First-principles data

1. the gas-phase oxidative addition RhCl(PF3) + PH3 → RhH(PH2)Cl(PF3): ωB97X-D3(BJ) Hirshfeld partial charge on the Rh atom of the first reactant 0.35 e, length of the phosphorus–hydrogen bond that reacts in the second reactant 1.42 angstrom, second-reactant Mayer bond order for the P–H bond that undergoes reaction 0.98, q(P) (Hirshfeld, second reactant) 0.02 e